r²SCAN gives a (212) twin boundary in NiSi with the MnP structure a radius of the largest interstitial hole, to the nearest nucleus of 2.21 Å. rev-vdW-DF2 gives decomposition of adsorbed SiF(CH$_{3}$)$_{2}$ to adsorbed SiFCH$_{3}$ and adsorbed CH$_{3}$ on the Mo(110) surface a C-Si distance in the transition state (breaking bond) of 2.33 Å, a magnitude of the transition state's imaginary frequency (rigid slab) of 178 cm-1, a net Bader charge on the adsorbate in the transition state of -0.59 e and a zero-point correction to the forward barrier of -0.06 eV. GGA-PBEsol predicts that a random distribution of interstitial hydrogen in cubic iridium in Fm$\bar{3}$m (2.9 defects per 100 lattice sites) has a shortest distance from H to the nearest H of 2.67 Å, a shortest distance from H to the nearest Ir of 1.88 Å and a shortest distance from Ir to the nearest Ir of 2.66 Å. RPBE//rev-vdW-DF2 predicts that I atom transfer from adsorbed SiCl$_{2}$I$_{2}$ to the Si-terminated NbSi$_{2}$(10$\bar{1}$2) surface, leaving SiCl$_{2}$I* (remark: the saddle is mainly another motion than the bond's breaking) has an energy of the transition state relative to the gas-phase reactant of 0.58 eV. RPBE//rev-vdW-DF2 predicts that the surface reaction CHCHCH(O)CHCCC(ads) + O(ads) → CCHCH(O)CHCCC(ads) + OH(ads) on Ru(10$\bar{1}$1) (remark: not checked against measurements) has a reaction energy (each species adsorbed separately) of -0.09 eV. r²SCAN predicts that interstitial Li ($\mathrm{Li_{i}}$) in hexagonal tantalum disilicide in P6$_{2}$22 has a Bader charge of Li of 0.75 e, a magnetic moment of Li of 0.0 μB, a relaxation volume of 9.4 Å³, a shortest Li-Si distance of 2.07 Å and a shortest Li-Ta distance of 2.62 Å. a collision-limit estimate on CCSD(T)//PBE0-D3(BJ) predicts that the gas-phase reaction TiFCl3 → TiFCl2 + Cl (remark: not checked against measurements) has a log10 of an upper bound on the high-pressure rate constant in s⁻¹ (200 °C) of -23.9, a log10 of an upper bound on the high-pressure rate constant in s⁻¹ (300 °C) of -16.8 and a log10 of an upper bound on the high-pressure rate constant in s⁻¹ (400 °C) of -11.7. HSE06 on r2SCAN+rVV10 geometries gives polar orthorhombic (Pca21) Hf0.5Zr0.5O2 with Al on 6.25% of the cation sites and compensating vacancies on 1.56% of the O sites (stress-free, one quasi-random Hf15Zr15Al2O63 cell, lowest unconstrained path found for polarization reversal in 32 formula units) (remark: not checked against measurements) a switching barrier of 27.5 meV per formula unit. rev-vdW-DF2 gives a 3-atom tin nucleus on the graphene surface (lowest-energy structure found, unreacted with the surface) (remark: the same calculation in r2SCAN+rVV10 missed its lab check; the program warned about an electronic state) a binding energy per atom against free atoms (positive if bound) of 2.04 eV. ωB97M-V//ωB97X-D3(BJ) predicts that the gas-phase dissociation HfMeF2⁻ → HfF2⁻ + CH3 (remark: not checked against measurements) has a dissociation energy at 0 K of 3.05 eV. scalar-relativistic Hartree-Fock gives the Ge–Mo pair (neutral atoms, isolated) (lowest-lying state found, central collision (b = 0), energy in the centre-of-mass frame) (remark: not checked against measurements) a distance of closest approach (at 1 eV) of 2.130 Å, a distance of closest approach (at 3 eV) of 1.933 Å, a distance of closest approach (at 10 eV) of 1.660 Å, a distance of closest approach (at 30 eV) of 1.398 Å, a distance of closest approach (at 100 eV) of 1.109 Å and a distance of closest approach (at 300 eV) of 0.850 Å. PBE0-D3(BJ)//ωB97X-D3(BJ) gives the gas-phase bond fission of NbFCl$_{3}$ yielding NbCl$_{3}$ + F (remark: not checked against measurements) a bond dissociation energy at 0 K of 5.48 eV. optB88-vdW//r2SCAN+rVV10 gives WF6 adsorbed on a full inhibitor layer of bis(dimethylamino)dimethylsilane (bound by SiMe2(NMe2)2 + H* → SiC4H12N* + C2H7N; 1.8 per nm²) on OH-terminated amorphous Al$_{2}$O$_{3}$ (7.2 OH nm⁻²) (supercell area of 1.11 nm²) (remark: not checked against measurements; one patch of a glass that a learned potential made; the slab has a lower form) a molecular adsorption energy (negative if bound) of -0.49 eV. r2SCAN+rVV10 gives atomic H adsorbed on hydroxylated β-Ga2O3(010), with 5.8 terminal OH and 5.8 bridging OH per nm² (surface coverage 0.73 /nm²) (remark: a self-trapped state could be lower; the gap nearly closes, so it's sensitive to the cell and method) a shortest bond from adsorbate H to surface O of 0.97 Å. scalar-relativistic MP2 predicts that the S–Tc pair (neutral atoms, isolated) (lowest-lying state found, central collision (b = 0), energy in the centre-of-mass frame) (remark: not checked against measurements) has a distance of closest approach (at 1 eV) of 1.617 Å, a distance of closest approach (at 3 eV) of 1.558 Å, a distance of closest approach (at 10 eV) of 1.432 Å, a distance of closest approach (at 30 eV) of 1.251 Å, a distance of closest approach (at 100 eV) of 1.010 Å and a distance of closest approach (at 300 eV) of 0.784 Å. scalar-relativistic r2SCAN gives the He–Ag pair (neutral atoms, isolated) (lowest unrestricted SCF solution located) an expectation value of S² (0.07 Å apart) of 0.76, an expectation value of S² (0.1 Å apart) of 0.76, an expectation value of S² (0.125 Å apart) of 0.76, an expectation value of S² (0.15 Å apart) of 0.76, an expectation value of S² (0.2 Å apart) of 0.76 and an expectation value of S² (0.25 Å apart) of 0.76. PBE0-D3(BJ) gives gaseous ReI2 a dipole moment of 0.00 D, a HOMO energy of -6.85 eV, a calculated HOMO-LUMO gap of 3.27 eV, a zero-point energy of 2.7 kJ/mol, a standard entropy at 298 K of 337 J/(mol K) and a harmonic wavenumber of the strongest infrared band of 231 cm-1. HSE predicts that interstitial H ($\mathrm{H_{i}}$) in alpha-quartz germania (charge 0, spin 1/2, about C1 symmetry, nucleus: O with 2 Ge at 1.74 to 1.82 Å, 1.82 Å from the atom with the most spin) (remark: this charge is never the stable one) has a principal ¹⁷O hyperfine value (smallest in size) of -46.6 MHz, a principal ¹⁷O hyperfine value (middle in size) of -48.2 MHz, a principal ¹⁷O hyperfine value (largest in size) of -133 MHz and a core-polarization part of the isotropic ¹⁷O hyperfine coupling of 23.3 MHz. rev-vdW-DF2 on r2SCAN+rVV10 geometries gives one HF molecule in non-crystalline SiCN hydrogenated to 39 at.% H (cell formula Si$_{36}$N$_{22}$C$_{28}$H$_{54}$) (one amorphous cell, at the diffusion path's bottleneck, nearest atom 2.02 Å from its center in the gas-free matrix, minimum penetrant–matrix distance H–H 1.86 Å) (remark: not checked against measurements; the glass is a bond-switching model; for the intact gas, which may also react with the glass; a lower path may be missing) a barrier to permeation (highest point of the easiest path through the glass, relative to the free gas) of -0.11 eV and a barrier to diffusion (highest point of the easiest path through the glass, relative to the lowest site) of 0.56 eV. LDA + Kubo-Greenwood on PBEsol geometries predicts that a random distribution of interstitial carbon in cubic rhodium metal in Fm$\bar{3}$m (mean over directions with stationary atoms, 2.9 defects for every 100 sites of the host lattice) (remark: not checked against measurements) has a residual resistivity of 5.3 μΩ cm and a residual resistivity per defect concentration of 1.8 μΩ cm per % of sites. DFT-LDA predicts that polar orthorhombic (Pca21) Hf$_{0.5}$Zr$_{0.5}$O$_{2}$ with Y on 6.25% of the cation sites and compensating vacancies on 1.56% of the O sites ((001) film, in-plane biaxial strain -2%, a single quasi-random Hf$_{15}$Zr$_{15}$Y$_{2}$O$_{63}$ configuration) (remark: not checked against measurements) has a mean static permittivity (at fixed strain) of 21.9, a static permittivity normal to the film (at fixed strain) of 24.3, a mean optical permittivity of 5.26, a static permittivity along the long axis a (at fixed strain) of 18.7, a static permittivity along b (at fixed strain) of 22.6 and a static permittivity along the polar axis c (at fixed strain) of 24.3. HSE predicts that missing N atom near the interface of a Si$_{4}$O$_{5}$N$_{2}$ film on Si(001) (z = 4.1 Å into a-Si$_{4}$O$_{5}$N$_{2}$ (z = 0 at interface 1), bonding neighbors: 3 Si) (remark: one site in one model) has a net spin moment (charge state 0) of 1 μB, a shortest distance across the vacancy, Si-Si (charge state 0) of 2.54 Å and a largest Hirshfeld spin of one atom, on Si (charge state 0) of 0.66 μB. HSE06 on r2SCAN geometries gives an O atom (bonded to 1 In, 1 Ga and 1 Zn; 3.89 Å from the defect) at interstitial H (charge +1; as a hydroxyl; nearest metals Zn at 2.5 Å, Zn at 2.6 Å, Zn at 2.6 Å, In at 2.7 Å and In at 3.2 Å) in low-density a-InGaZnO$_{4}$ (ρ = 5.24 g/cm³) (remark: such values missed their lab check; a learned potential made the glass; includes a lasting rearrangement of the glass) a quadrupole coupling C_Q of ¹⁷O of 5.82 MHz. transition-state theory on ωB97M-V//r2SCAN+rVV10 gives the reaction O-[C3H9Si]* + Ru(EtCp)(dmpd) → O-Ru(EtCp)* + [C3H9Si]dmpd (Ru(EtCp)(dmpd) = (2,4-dimethylpentadienyl)(ethylcyclopentadienyl)ruthenium) at a full inhibitor layer of (dimethylamino)trimethylsilane (bound by SiMe3(NMe2) + H* → SiC3H9* + C2H7N; 0.7 per nm²) on methyl-functionalized amorphous SiO$_{2}$ (model of SiOCH) with 2.8 Si-CH$_{3}$/nm² and 1.4 OH/nm² (in-plane cell area 1.45 nm², pressure of the gas 10 Pa) (remark: not checked against measurements; one patch of a glass that a learned potential made; the slab may have a lower form; with estimated vibrations) a log10 of the net rate per site in s⁻¹, ignoring competing reactions (150 °C) of -31.6, a log10 of the net rate per site in s⁻¹, ignoring competing reactions (250 °C) of -25.8 and a log10 of the net rate per site in s⁻¹, ignoring competing reactions (350 °C) of -21.9.